Calculated properties

α-quartz SiO2 (space group P3121), (0001) surface, 5.5 Å film by PBE => E$_{vac}$ − E$_{CBM}$ 4.7 eV [experiment: SiO2 (amorphous): electron affinity 0.9 eV (300 K, approximate)]
Hg1 N2 Sn1(11-20) surface (space group #156), 7.1 Å thin film by PBEsol => E$_{vac}$ − E$_{CBM}$ 5.2 eV
GeSb2SeTe3 (space group R3m), sheet, 2 layers by HSE06 (remark: doubtful) => E$_{vac}$ − E$_{CBM}$ 5.2 eV
Ge3 Si1(11-20) surface (space group #156), 5.9 Å layer with hydrogen surface passivation by HSE06 => E$_{vac}$ − E$_{CBM}$ 2.7 eV